With CCSD(T)//ωB97X-D3(BJ), we obtain for the gas-phase dissociative electron attachment e⁻ + GaBr3(NCMe) → GaBr3⁻ + MeCN (NCMe: acetonitrile) (remark: not checked against measurements) a thermochemical onset at 0 K of -1.14 eV.
Calculations on Fe(CO)4⁻ formation through loss of neutral PF3 in DEA to gaseous Fe(CO)4(PF3) with B2GP-PLYP-D3(BJ)//ωB97X-D3(BJ) (remark: not checked against measurements; the double hybrid and the other functionals disagree; spin-contaminated) yield a thermochemical onset at 0 K of 1.34 eV.
Calculations on the gas-phase dissociative ionization e⁻ + Zr(tBu)(OMe)3 → Zr(tBu)(OMe)2⁺ + OCH3 + 2 e⁻ with ωB97M-V//ωB97X-D3(BJ) (remark: not checked against measurements) yield a thermochemical onset at 0 K of 10.44 eV.
With PBE0-D3(BJ)//ωB97X-D3(BJ), we obtain for the gas-phase ion-pair formation e⁻ + WCl5(NMe3) → WCl5⁻ + NMe3⁺ + e⁻ (remark: not checked against measurements) a thermochemical onset at 0 K of 5.30 eV.
With r2SCAN-D4//ωB97X-D3(BJ), we obtain for the gas-phase ion-pair formation e⁻ + VCpF → VF⁺ + Cp⁻ + e⁻ (remark: not checked against measurements) a thermochemical onset at 0 K of 10.40 eV.
With CCSD(T)//ωB97X-D3(BJ), we obtain for the gas-phase dissociative electron attachment e⁻ + MoMeCl5 → MoMeCl4⁻ + Cl (remark: not checked against measurements; a large triples correction) a thermochemical onset at 0 K of -2.36 eV.
Calculations on NiPr2⁻ formation from TeH(NiPr2) by gas-phase DEA with loss of neutral TeH with PBE0-D3(BJ)//ωB97X-D3(BJ) (remark: not checked against measurements) yield a thermochemical onset at 0 K of 0.93 eV.
With CCSD(T)//ωB97X-D3(BJ), we obtain for the gas-phase dissociative ionization e⁻ + TiH(NHMe)3 → Ti(NHMe)3 + H⁺ + 2 e⁻ (remark: not checked against measurements) a thermochemical onset at 0 K of 16.48 eV.
With ωB97M-V//ωB97X-D3(BJ), we obtain for the gas-phase ion-pair formation e⁻ + SbH2(OSiMe3) → SbH(OSiMe3)⁺ + H⁻ + e⁻ (remark: not checked against measurements) a thermochemical onset at 0 K of 9.46 eV.
Calculations on the gas-phase dissociative ionization e⁻ + Ru(CO)2(tBu-dad) → Ru(CO)2 + tBu-dad⁺ + 2 e⁻ (tBu-dad: 1,4-di-tert-butyl-1,4-diazabutadiene) with r2SCAN-D4//ωB97X-D3(BJ) (remark: not checked against measurements; a ground state's spin is unsure) yield a thermochemical onset at 0 K of 11.06 eV.
Calculations on the gas-phase ion-pair formation e⁻ + PH(NEt2)2 → P(NEt2)2⁺ + H⁻ + e⁻ with r2SCAN-D4//ωB97X-D3(BJ) (remark: not checked against measurements) yield a thermochemical onset at 0 K of 7.64 eV.
Calculations on the gas-phase ion-pair formation e⁻ + BCl3·C4H8O → BCl3⁻ + C4H8O⁺ + e⁻ (thf: tetrahydrofuran) with CCSD(T)//ωB97X-D3(BJ) (remark: not checked against measurements) yield a thermochemical onset at 0 K of 9.70 eV.
With PBE0-D3(BJ)//ωB97X-D3(BJ), we obtain for the gas-phase dissociative ionization e⁻ + LaH(tBu)2 → La(tBu)2 + H⁺ + 2 e⁻ (remark: not checked against measurements) a thermochemical onset at 0 K of 16.42 eV.
Calculations on the gas-phase dissociative electron attachment e⁻ + Co(CO)(NO)(PMe3) → Co(NO)(PMe3)⁻ + CO with ωB97M-V//ωB97X-D3(BJ) (remark: not checked against measurements; far from the other functionals; spin-contaminated; a structure keeps a stray imaginary mode) yield a thermochemical onset at 0 K of 1.05 eV.
Calculations on the gas-phase dissociative electron attachment e⁻ + Pd(OH)(dmap) → Pd(dmap) + OH⁻ (dmap: 1-dimethylamino-2-propoxo) with r2SCAN-D4//ωB97X-D3(BJ) (remark: not checked against measurements) yield a thermochemical onset at 0 K of 1.48 eV.
Calculations on the gas-phase dissociative ionization e⁻ + Zr(NCO)(NMe2)3 → Zr(NMe2)3⁺ + NCO + 2 e⁻ with r2SCAN-D4//ωB97X-D3(BJ) (remark: not checked against measurements) yield a thermochemical onset at 0 K of 10.45 eV.
With r2SCAN-D4//ωB97X-D3(BJ), we obtain for the gas-phase dissociative electron attachment e⁻ + Zr(NMe2)3(OSiH3) → Zr(NMe2)3 + SiH3O⁻ (remark: not checked against measurements) a thermochemical onset at 0 K of 2.55 eV.
Calculations on the gas-phase dissociative electron attachment e⁻ + TeMe(NHtBu) → TeMe + NHtBu⁻ with CCSD(T)//ωB97X-D3(BJ) (remark: not checked against measurements) yield a thermochemical onset at 0 K of 1.25 eV.
With CCSD(T)//ωB97X-D3(BJ), we obtain for the gas-phase dissociative electron attachment e⁻ + GaCl3(NHMe2) → GaCl2(NHMe2) + Cl⁻ (remark: not checked against measurements) a thermochemical onset at 0 K of 1.07 eV.
With CCSD(T)//ωB97X-D3(BJ), we obtain for the gas-phase dissociative ionization e⁻ + FeI2(CO)2 → FeI2(CO) + CO⁺ + 2 e⁻ (remark: not checked against measurements; a ground state's spin is unsure) a thermochemical onset at 0 K of 14.64 eV.
With B2GP-PLYP-D3(BJ)//ωB97X-D3(BJ), we obtain for the gas-phase dissociative ionization e⁻ + TeCl(OSiMe3) → TeCl⁺ + OSiMe3 + 2 e⁻ (remark: not checked against measurements) a thermochemical onset at 0 K of 11.74 eV.
Calculations on the dissociative ionization of AlCl2(hmds) in the gas phase forming the AlCl2⁺ fragment ion, neutral bis(trimethylsilyl)amido and 2 electrons (hmds: bis(trimethylsilyl)amido) with ωB97M-V//ωB97X-D3(BJ) (remark: not checked against measurements) yield a thermochemical onset at 0 K of 12.68 eV.
With B2GP-PLYP-D3(BJ)//ωB97X-D3(BJ), we obtain for the gas-phase dissociative ionization e⁻ + PtCl2(cod) → PtCl(cod)⁺ + Cl + 2 e⁻ (cod: 1,5-cyclooctadiene) (remark: not checked against measurements) a thermochemical onset at 0 K of 10.32 eV.
Calculations on the gas-phase dissociative ionization e⁻ + YH(NMe2)2 → Y(NMe2)2⁺ + H + 2 e⁻ with r2SCAN-D4//ωB97X-D3(BJ) (remark: not checked against measurements) yield a thermochemical onset at 0 K of 8.08 eV.
Calculations on the gas-phase dissociative ionization e⁻ + Sn(iPr)(NMe2) → Sn(iPr) + NMe2⁺ (rearranged) + 2 e⁻ with PBE0-D3(BJ)//ωB97X-D3(BJ) (remark: not checked against measurements) yield a thermochemical onset at 0 K of 8.50 eV.
Calculations on the gas-phase dissociative electron attachment e⁻ + As(NEtMe)2(OH) → As(NEtMe)2⁻ + OH with PBE0-D3(BJ)//ωB97X-D3(BJ) (remark: not checked against measurements) yield a thermochemical onset at 0 K of 2.75 eV.
With PBE0-D3(BJ)//ωB97X-D3(BJ), we obtain for the gas-phase dissociative ionization e⁻ + ScH(NEtMe)2 → Sc(NEtMe)2⁺ (rearranged) + H + 2 e⁻ (remark: not checked against measurements) a thermochemical onset at 0 K of 7.85 eV.
Calculations on the gas-phase dissociative ionization e⁻ + Cu(nacnac)(SMe2) → Cu(nacnac) + Me2S⁺ + 2 e⁻ (nacnac: N,N'-dimethyl-2,4-pentanediiminato) with PBE0-D3(BJ)//ωB97X-D3(BJ) (remark: not checked against measurements) yield a thermochemical onset at 0 K of 9.46 eV.
With PBE0-D3(BJ)//ωB97X-D3(BJ), we obtain for the gas-phase ion-pair formation e⁻ + Pt(OH)(dmap) → Pt(OH)⁻ + dmap⁺ (rearranged) + e⁻ (dmap: 1-dimethylamino-2-propoxo) (remark: not checked against measurements) a thermochemical onset at 0 K of 6.67 eV.
Calculations on the gas-phase dissociative ionization e⁻ + LaH(iPr)2 → LaH(iPr) + iPr⁺ + 2 e⁻ with CCSD(T)//ωB97X-D3(BJ) (remark: not checked against measurements) yield a thermochemical onset at 0 K of 9.94 eV.
Calculations on dissociative attachment of an electron to the isolated 1:1 pyridine adduct of Fe(CO)3 to give the Fe(CO)3⁻ anion and free pyridine (py: pyridine) with B2GP-PLYP-D3(BJ)//ωB97X-D3(BJ) (remark: not checked against measurements; spin-contaminated; a ground state's spin is unsure) yield a thermochemical onset at 0 K of -0.46 eV.
With CCSD(T)//ωB97X-D3(BJ), we obtain for the gas-phase ion-pair formation e⁻ + BMe2(CH2tBu) → BMe2⁺ + CH2tBu⁻ + e⁻ (remark: not checked against measurements) a thermochemical onset at 0 K of 10.17 eV.